Computed values

Compound  Symmetry  Functional  Atomic volume [Å3/atom]
cubic CaIn₂ intermetallic  Fd-3m  r2SCAN  27